Simulation summary

Ba2CaHfZr2O9 in Amm2 / SevenNet-l3i5 (machine-learned potential) / ΔEf -3.24 eV/atom